Crystal	Space group	Functional	Remark	Energy of mixing from InBiO4 and TlBiO4 in the Cmcm structure [meV/atom]
TlInBi2O8	No. 12	r2SCAN	doubtful: the cell and its end members may not have kept one structure	97.99